Computed values

Task: estimate the DFT-PBEsol result for a (001)-oriented slab of lithium ytterbium oxide (thickness t ≈ 7 Å).
Answer: work function φ 3.79 eV

Task: estimate the r²SCAN+D3(BJ) result for Rh2AgSn4(10-11) surface [R-3m] (t_film = 7.3 Å).
Answer: work function φ 4.39 eV

Task: estimate the DFT-HSE06 result for a 2D slab of CrMn3Te8 [R-3m] (2L).
Answer: work function φ 5.18 eV

Task: estimate the DFT-HSE06 result for MgCuAs(10-10) surface [P63mc] (t_film = 17.7 Å).
Answer: work function φ 4.61 eV

Q: What does DFT-r2SCAN give for a (110)-oriented slab of PtZnIn (thickness ≈ 11 Å, Sn substituted for the outermost In)?
A: The work function φ is 4.47 eV.

Q: What does r²SCAN+rVV10 give for Ta5Fe(101) surface [P4/mmm] (t_film = 12.1 Å)?
A: The work function φ is 3.80 eV.

Task: estimate the DFT (LDA) result for La3Bi7(010) surface [Cmmm] (t_film = 13.1 Å).
Answer: work function φ 3.89 eV

Q: What does DFT-HSE06 give for Heusler NbCo2Al(110) surface (t_film = 6.3 Å) (remark: doubtful)?
A: The work function φ is 4.41 eV.